Calculated properties

Crystal	Space group	Functional	Volume [Å^3/atom]
gadolinium oxide (GdO2)	C2/m, no. 12	DFT-r2SCAN	13.4
GaCO3F	P21/c, no. 14	r2SCAN+rVV10	10.1